Within r2SCAN+rVV10, Fm-3m Na2S(111) on Pnma SnS(100) is found to have a work of separation of 0.353 J/m², a shortest distance across of 2.98 Å and an interface dipole of -1.17 eV.
Within r2SCAN+rVV10, LuVO₄ (100) [I4₁/amd]/YVO₄ (100) [I4₁/amd] is found to have a work of separation of 1.68 J/m², a shortest distance across of 2.22 Å and an interface dipole of 0.143 eV.